Calculated properties

Cu2HgSnS4 (I-42m, #121), point defect Al_Sn, 1 in 4 | r²SCAN | lattice parameter a: 5.540 Å | c: 10.91 Å | avg. dopant–NN distance (4 neighbors): 2.271 Å | volume change per atom: -1.931 %
W2Mo2S7Te (Pm, #6), point defect Br_Te, 1 in 4 | rev-vdW-DF2 (remark: doubtful: it includes the strain energy of another functional's geometry) | ΔE_sub: 0.1 eV
IrPt (P4/nmm, #129) | MS-B86bl (remark: doubtful: the average over energy may be far from the value at the Fermi level itself, and can even change the other way) | mean density of states in a window of roughly ±0.4 eV centred on E_F: 1.126 states/eV per atom
Ta3Mo (Immm), neutral Ta vacancy (site 2 of 2), 36-atom cell | r²SCAN (remark: doubtful: the result may have an error that comes from the set-up or the analysis) | average outward displacement of the defect's nearest neighbors: -0.034 Å
FeSi-type RuSi (P213, #198), point defect Zn_Si, 1 in 16 | r²SCAN | theoretical HOMO-LUMO energy gap ΔE_HL: 0.000 eV
PdPtSn (P-62m), Ni substituting for Pt, 1 in 9 | HSE06 | mean density of states in a window of roughly ±0.4 eV centred on E_F: 0.222 states/eV per atom
SrCaIn2Al2TeSe7 (P1) | PET-MAD-S 1.6+D3(BJ) (machine-learned potential) | polycrystalline shear modulus in the Voigt-Reuss-Hill approximation: 18.62 GPa | E_VRH: 47.24 GPa | highest zone-center phonon frequency of the computed cell: 386.9 1/cm | mixing enthalpy with respect to P422 SrCaIn2Al2Te8 and P422 SrCaIn2Al2Se8: 7.842 meV/atom | Hill-averaged Poisson ratio: 0.269 | polycrystalline longitudinal sound velocity: 3.575 km s⁻¹
VAu8 (I4/mmm, #139), (0 0 1) surface plane, 8.0 Å film | PBEsol (remark: not the ground state) | total magnetic moment per atom: 0.3 μ_B/atom
BaCF (C2/m, #12) | PBEsol | volume per atom: 21 Å³/atom
HfPt6Cu (P4/mmm), neutral Cu vacancy, 32-atom cell, from the pure elements | r²SCAN | energy of formation: 1.1 eV
V6CrGe (Pm-3, #200), neutral point defect v_V, 32-atom cell, from the pure elements | r2SCAN+rVV10 | energy of formation: 3.2 eV
Sr2PtPd3 (R-3m, #166), neutral point defect H_i, 24-atom cell | OFR2 | mean density of states in a window of roughly ±0.4 eV centred on E_F: 0.461 states/eV per atom
Cd2OS (Cm, #8), (0 1 0) surface plane, 9.7 Å film | PBEsol | valence band maximum below the vacuum level: 5.7 eV
Ti2PdZn (F-43m, #216), point defect In_Zn, 1 in 8 | r2SCAN+D3(BJ) | ΔE_sub: -0.3 eV
NbMo2ReTe8 (Pmm2, #25), point defect As_Te (site 4 of 4), 1 in 32 | r2SCAN+rVV10 | lattice parameter a: 3.564 Å | unit-cell parameter b: 14.02 Å | c: 6.148 Å | avg. dopant–NN distance (3 neighbors): 2.531 Å | volume change per atom: -1.155 %
Ti2PSe2 (R-3m, #166), freestanding sheet, 2 layers | HSE06+D3(BJ) | mean density of states in a window of roughly ±0.2 eV centred on E_F: 0.324 states/eV per atom